Calculated properties

Crystal, Symmetry, System, Functional, Surface energy [J/m2]
(121) MgAu4 surface, I4/m, -, r2SCAN meta-GGA, 0.92
(0001) LiSmCu2P2 surface, P-3m1, -, r2SCAN meta-GGA, 0.63
(111) LiYPtSb surface, F-43m, -, r2SCAN meta-GGA, 0.31
(103) SrRh2Sb2 surface, I4/mmm, -, r2SCAN+rVV10, 0.78
(0001) HfAlB4 surface, P6/mmm, terminated at a different atomic plane, r2SCAN meta-GGA, 2.08
AcAlN2, P3121, (01-12) surface, r2SCAN+rVV10, 1.83
TlMo6Se8, R-3, (2-1-13) surface, r2SCAN meta-GGA, 0.36
(311) MgCu2 surface, Fd-3m, -, GGA-PBE, 1.23
(401) HfZr2 surface, Cmcm, -, r2SCAN meta-GGA, 1.94
NaCaPd2P2, Pmc21, (121) surface, r2SCAN meta-GGA, 0.92
(112) ThGa2 surface, I41/amd, -, GGA-PBE, 1.10
LaY, P63/mmc, (10-10) surface, GGA-PBE, 0.85
(111) CaNb3O3 surface, Pm-3m, -, r2SCAN meta-GGA, 0.87
SrSc4TiRu4, P4/nmm, (001) surface, r2SCAN meta-GGA, 0.36
(001) Ca4IrAl3Si2 surface, Amm2, -, r2SCAN meta-GGA, 0.57
NiSe2 (nickel diselenide), P-1, "(10-1) surface plane, non-spin-polarized", r2SCAN+rVV10, 0.55